Simulation summary

When trigonal MnNbCl₆ in P3̄1c, #163 is calculated with r²SCAN+U, the frequency of the lowest-lying optical mode is -105 1/cm.
We ran r²SCAN+U+rVV10 on Fe9Ti7O24 in P1 and found that its frequency of the lowest-lying optical mode is 118 1/cm.
We ran r²SCAN on Sc2Au3Ga5 in Ibam and found that its frequency of the lowest-lying optical mode is 10 1/cm, its ω_max(Γ) without LO-TO splitting is 266 1/cm and its Sc vibrational wavenumber (in phase with its own images) is 125.2 1/cm.
We ran r²SCAN+U on triclinic BiCoO(AsO₄) in P1̄, #2 and found that its frequency of the lowest-lying optical mode is 62 1/cm.
We ran r²SCAN+U on triclinic CaLaFeSbO₆ in P1, #1 and found that its frequency of the lowest-lying optical mode is 85 1/cm.
We ran r²SCAN on hexagonal Ca₃GaN₃ in P6₃/m, #176 and found that its frequency of the lowest-lying optical mode is 135 1/cm and its width of the range with a negative dielectric constant within the 770–1250 cm⁻¹ window is 0 1/cm.
We ran r²SCAN+U on monoclinic FeP₃O₉ in Cc, #9 and found that its frequency of the lowest-lying optical mode is 58 1/cm.
When cubic Sc₃VO₆ in Ia3̄, #206 is calculated with r²SCAN+U, the frequency of the lowest-lying optical mode is -216 1/cm.